Simulation summary

Task: estimate the scalar-relativistic Hartree-Fock result for a neutral Hf atom interacting with a neutral Hg atom in vacuum (lowest electronic state found, head-on collision, by centre-of-mass energy) (remark: not checked against measurements; lacks spin-orbit coupling, which matters here).
Answer: distance of closest approach (at 1 eV) 2.634 Å, distance of closest approach (at 3 eV) 2.255 Å, distance of closest approach (at 10 eV) 1.887 Å, distance of closest approach (at 30 eV) 1.572 Å, distance of closest approach (at 100 eV) 1.262 Å and distance of closest approach (at 300 eV) 1.011 Å